Calculations on an O vacancy with added H and F near the interface of orthorhombic Hf0.5Zr0.5O2(100) on amorphous SiO2 (0.7 Å into the orthorhombic Hf0.5Zr0.5O2 from interface 1) with r2SCAN (remark: one site in one model; not checked against measurements) yield an Eb (>0 bound, free-atom H and F reference), q = +1 conserved of 7.49 eV and a binding energy (positive if bound) relative to a free H atom and a free F atom (Fermi level at the CBM of orthorhombic Hf0.5Zr0.5O2) of 9.40 eV.
Calculations on an O vacancy with added H and F near the interface of monoclinic HfO2(001) on amorphous SiO2 (0.2 Å into the monoclinic HfO2 from interface 1) with HISS (remark: one site in one model; the defect moves or rebonds away from this site; includes a wider rearrangement of the stack; not checked against measurements) yield an Eb (>0 bound, free-atom H and F reference), q = +2 conserved of 6.12 eV, a binding energy (positive if bound) relative to a free H atom and a free F atom (Fermi level at the VBM of monoclinic HfO2) of 6.12 eV and a binding energy (positive if bound) relative to a free H atom and a free F atom (Fermi level at mid-gap of monoclinic HfO2) of 6.12 eV.
With HSE06, we obtain for an O vacancy with added H and F near the interface of Al2O3 on GaN(0001) (0.8 Å into the amorphous Al2O3 from interface 1, the Ga face, (0001), of GaN against Al2O3) (remark: one site in one model; a lower structure may be missing; not checked against measurements) an Eb (>0 bound, free-atom H and F reference), q = +2 conserved of 8.22 eV, a binding energy (positive if bound) relative to a free H atom and a free F atom (Fermi level at the VBM of GaN) of 8.22 eV and a binding energy (positive if bound) relative to a free H atom and a free F atom (Fermi level at mid-gap of GaN) of 8.22 eV.